First-principles data

Ni1 Pd12 Sn3 (P4/mmm); MACE-MPA-0 (machine-learned potential); volume 16.1 A^3/atom
strontium hafnium selenide (SrHfSe₃) (Amm2); SCAN0; calculated minimum vertical band gap 2.470 eV; median energy of optical excitations 5.213 eV
Ge1 O4 Si1 (Cmmm); HSE06; calculated E_gap 5.29 eV
Hg3 Pb3 Se1 Te5 (Cm); PBEsol; enthalpy of formation -0.16 eV/atom
Ge5 Mg2 O8 Zn1 (P4mm); HSE06; calculated minimum vertical band gap 1.932 eV; median energy of optical excitations 6.842 eV
Al2 Co3 Se6 (R3), uud state; WC; density of states N(E) averaged over approximately EF ± 0.4 eV 0.673 states/eV per atom; spin polarisation near the Fermi level -14.68 %; largest local spin magnetic moment μ_spin 1.574 μB; total energy relative to the calculation initialised with parallel magnetic moments -46.52 meV per Co atom
Ba3 Ge1 O1 (Pm3̄m), constrained to the Ba₃SnO lattice; r2SCAN; VRH shear modulus G 24.18 GPa; Young's modulus E in the Hill approximation 58.46 GPa; elastic tensor component C11 66.14 GPa; elastic tensor component C12 17.13 GPa; elastic tensor component C44 23.96 GPa; Voigt-Reuss-Hill Poisson ratio ν_VRH 0.209
Cd1 Ir4 Mg6 Si4 Zn1 (Cm); PBEsol; enthalpy of formation -0.55 eV/atom
dinickel germanide (Ni₂Ge) (P6₃/mmc), [112̄0] axis strained uniaxially by +1.6%; r2SCAN; volume 11.6 A^3/atom
C1 Cl6 Sr6 Te1 (P4/mmm), constrained to the Ca₆CTeCl₆ lattice; LDA; density of states N(E) averaged over approximately EF ± 0.4 eV 0.250 states/eV per atom
Ag3 Au5 Ti4 (I4mm), I4mm ordered phase, 60% dissimilar pairs; PBEsol; enthalpy of formation -0.21 eV/atom
UWB4 (Cmmm), +1% biaxial strain in the (001) plane; PBEsol; volume 10.3 A^3/atom
As2 Ga3 In1 N2 (P3m1); r2SCAN; density 5.830 g/cc; average nearest-neighbour interatomic distance 2.133 Å; lattice parameter along the a axis 3.701 Å; c-axis lattice parameter 12.05 Å; ⟨d⟩ from the N site to its 4 NNs 2.140 Å
Ca1 In1 Zn3 (I4mm), (100)-plane biaxial strain: -2%; PBEsol; volume 19.8 A^3/atom
O5 Pb1 Rh1 Sr2 (Immm); r2SCAN; density 7.080 g/cc; average nearest-neighbour interatomic distance 2.190 Å; lattice parameter along the a axis 3.780 Å; b-axis length 5.988 Å; c-axis lattice parameter 11.71 Å; ⟨d⟩ from the Pb site to its 10 NNs 2.882 Å
YPd5Te (P4/mmm); revTPSS; volume 17.9 A^3/atom